DFT results

## single Ir adatom at an A step (with a square microfacet) of Hf(0001)
r2SCAN+rVV10 results
remark: this method missed its lab check on barriers; the slab's magnetism may be an artefact
upper-terrace diffusion barrier (hopping): 0.394 eV
migration barrier along the step bottom, by hopping: 0.942 eV
Ehrlich-Schwoebel (ES) barrier, hopping mechanism, as descent saddle minus terrace saddle: 0.292 eV
Ehrlich–Schwoebel barrier for exchange (step-descent saddle energy minus terrace saddle energy): 0.138 eV

## adsorbed Pd monomer at a type-B step (triangular microfacet) on Ir(111)
RPBE results
remark: the same calculation in r2SCAN+rVV10 missed its lab check on barriers
upper-terrace diffusion barrier (hopping): 0.182 eV
migration barrier along the step bottom, by hopping: 0.551 eV
E_hop for descent over the step (from the upper edge): 0.460 eV
Ehrlich-Schwoebel (ES) barrier, hopping mechanism, as descent saddle minus terrace saddle: 0.197 eV

## a single Mo adatom at a B step (with a triangular microfacet) of Ru(0001)
r2SCAN+rVV10 results
remark: this method missed its lab check on barriers; the program warned about an electronic state; the slab's magnetism may be an artefact
upper-terrace diffusion barrier (hopping): 0.596 eV
E_hop for descent over the step (from the upper edge): 0.895 eV
step-edge exchange barrier for downward transport, referenced to the adatom at the upper edge: 0.492 eV

## a single Nb adatom at an A step (with a square microfacet) of Ni(111)
r2SCAN+rVV10 results
remark: this method missed its lab check on barriers; the adatom is metastable, as it's lower once it enters or rearranges the surface
upper-terrace diffusion barrier (hopping): 0.050 eV
migration barrier along the step bottom, by hopping: 0.322 eV
E_hop for descent over the step (from the upper edge): 0.888 eV
Ehrlich-Schwoebel (ES) barrier, hopping mechanism, as descent saddle minus terrace saddle: 1.046 eV
step-edge exchange barrier for downward transport, referenced to the adatom at the upper edge: 0.025 eV
Ehrlich–Schwoebel barrier for exchange (step-descent saddle energy minus terrace saddle energy): 0.183 eV

## single Zr adatom at an A step (with a square microfacet) of Pd(111)
r2SCAN+rVV10 results
remark: this method missed its lab check on barriers; the adatom is metastable, as it's lower once it enters or rearranges the surface; the program warned about an electronic state; the slab's magnetism may be an artefact
upper-terrace diffusion barrier (hopping): 0.068 eV
E_hop for descent over the step (from the upper edge): 1.396 eV
step-edge exchange barrier for downward transport, referenced to the adatom at the upper edge: 0.262 eV

## adsorbed Ru monomer at a type-B step (triangular microfacet) on Re(0001)
RPBE results
remark: the same calculation in r2SCAN+rVV10 missed its lab check on barriers
upper-terrace diffusion barrier (hopping): 0.464 eV
migration barrier along the step bottom, by hopping: 0.486 eV
E_hop for descent over the step (from the upper edge): 0.653 eV
Ehrlich-Schwoebel (ES) barrier, hopping mechanism, as descent saddle minus terrace saddle: 0.270 eV
step-edge exchange barrier for downward transport, referenced to the adatom at the upper edge: 0.729 eV
Ehrlich–Schwoebel barrier for exchange (step-descent saddle energy minus terrace saddle energy): 0.346 eV

## adsorbed Zn monomer at a type-B step (triangular microfacet) on Rh(111)
r2SCAN+rVV10 results
remark: this method missed its lab check on barriers; the slab's magnetism may be an artefact
upper-terrace diffusion barrier (hopping): 0.120 eV
migration barrier along the step bottom, by hopping: 0.337 eV
E_hop for descent over the step (from the upper edge): 0.435 eV
Ehrlich-Schwoebel (ES) barrier, hopping mechanism, as descent saddle minus terrace saddle: 0.352 eV
step-edge exchange barrier for downward transport, referenced to the adatom at the upper edge: 0.554 eV
Ehrlich–Schwoebel barrier for exchange (step-descent saddle energy minus terrace saddle energy): 0.472 eV

## adsorbed Ta monomer at a type-B step (triangular microfacet) on Pt(111)
RPBE results
remark: the same calculation in r2SCAN+rVV10 missed its lab check on barriers; the adatom is metastable, as it's lower once it enters or rearranges the surface
upper-terrace diffusion barrier (hopping): 0.174 eV
migration barrier along the step bottom, by hopping: 0.455 eV
Ehrlich-Schwoebel (ES) barrier, hopping mechanism, as descent saddle minus terrace saddle: 0.892 eV

## a single Zr adatom at a B step (with a triangular microfacet) of Ti(0001)
PBEsol results
remark: the same calculation in r2SCAN+rVV10 missed its lab check on barriers
upper-terrace diffusion barrier (hopping): 0.077 eV
migration barrier along the step bottom, by hopping: 0.404 eV
E_hop for descent over the step (from the upper edge): 1.490 eV
Ehrlich-Schwoebel (ES) barrier, hopping mechanism, as descent saddle minus terrace saddle: 1.409 eV
step-edge exchange barrier for downward transport, referenced to the adatom at the upper edge: 0.350 eV
Ehrlich–Schwoebel barrier for exchange (step-descent saddle energy minus terrace saddle energy): 0.269 eV

## a single Pd adatom at an A step (with a square microfacet) of Au(111)
PBEsol results
remark: the same calculation in r2SCAN+rVV10 missed its lab check on barriers
upper-terrace diffusion barrier (hopping): 0.142 eV
migration barrier along the step bottom, by hopping: 0.649 eV
E_hop for descent over the step (from the upper edge): 0.599 eV
Ehrlich-Schwoebel (ES) barrier, hopping mechanism, as descent saddle minus terrace saddle: 0.368 eV
step-edge exchange barrier for downward transport, referenced to the adatom at the upper edge: 0.221 eV
Ehrlich–Schwoebel barrier for exchange (step-descent saddle energy minus terrace saddle energy): -0.010 eV

## single Ti adatom at a close-packed step on the Nb(110) surface
RPBE results
remark: the same calculation in r2SCAN+rVV10 missed its lab check on barriers; functionals disagree on its spin; the slab's magnetism may be an artefact
upper-terrace diffusion barrier (hopping): 0.132 eV
migration barrier along the step bottom, by hopping: 0.296 eV
E_hop for descent over the step (from the upper edge): 1.164 eV
Ehrlich-Schwoebel (ES) barrier, hopping mechanism, as descent saddle minus terrace saddle: 0.952 eV
step-edge exchange barrier for downward transport, referenced to the adatom at the upper edge: 0.535 eV
Ehrlich–Schwoebel barrier for exchange (step-descent saddle energy minus terrace saddle energy): 0.323 eV

## single Rh adatom at a close-packed step on the Ag(100) surface
RPBE results
remark: the same calculation in r2SCAN+rVV10 missed its lab check on barriers; the adatom is metastable, as it's lower once it enters or rearranges the surface
upper-terrace diffusion barrier (hopping): 0.900 eV
migration barrier along the step bottom, by hopping: 0.505 eV
E_hop for descent over the step (from the upper edge): 1.082 eV
Ehrlich-Schwoebel (ES) barrier, hopping mechanism, as descent saddle minus terrace saddle: 0.185 eV
step-edge exchange barrier for downward transport, referenced to the adatom at the upper edge: 0.276 eV
Ehrlich–Schwoebel barrier for exchange (step-descent saddle energy minus terrace saddle energy): -0.621 eV

## adsorbed Au monomer at a type-B step (triangular microfacet) on Zn(0001)
PBEsol results
remark: the same calculation in r2SCAN+rVV10 missed its lab check on barriers; the adatom is metastable, as it's lower once it enters or rearranges the surface
upper-terrace diffusion barrier (hopping): 0.026 eV
migration barrier along the step bottom, by hopping: 0.372 eV
E_hop for descent over the step (from the upper edge): 0.090 eV
Ehrlich-Schwoebel (ES) barrier, hopping mechanism, as descent saddle minus terrace saddle: -0.134 eV
step-edge exchange barrier for downward transport, referenced to the adatom at the upper edge: 0.018 eV
Ehrlich–Schwoebel barrier for exchange (step-descent saddle energy minus terrace saddle energy): -0.206 eV

## adsorbed Pt monomer at a type-B step (triangular microfacet) on Al(111)
RPBE results
remark: the same calculation in r2SCAN+rVV10 missed its lab check on barriers; the adatom is metastable, as it's lower once it enters or rearranges the surface
upper-terrace diffusion barrier (hopping): 0.115 eV
migration barrier along the step bottom, by hopping: 0.517 eV
E_hop for descent over the step (from the upper edge): 0.589 eV
Ehrlich-Schwoebel (ES) barrier, hopping mechanism, as descent saddle minus terrace saddle: 0.422 eV
step-edge exchange barrier for downward transport, referenced to the adatom at the upper edge: 0.078 eV
Ehrlich–Schwoebel barrier for exchange (step-descent saddle energy minus terrace saddle energy): -0.089 eV

## single Al adatom at an A step (with a square microfacet) of Zr(0001)
PBEsol results
remark: the same calculation in r2SCAN+rVV10 missed its lab check on barriers
upper-terrace diffusion barrier (hopping): 0.070 eV
migration barrier along the step bottom, by hopping: 0.431 eV
E_hop for descent over the step (from the upper edge): 1.158 eV
Ehrlich-Schwoebel (ES) barrier, hopping mechanism, as descent saddle minus terrace saddle: 1.042 eV
step-edge exchange barrier for downward transport, referenced to the adatom at the upper edge: 0.106 eV
Ehrlich–Schwoebel barrier for exchange (step-descent saddle energy minus terrace saddle energy): -0.010 eV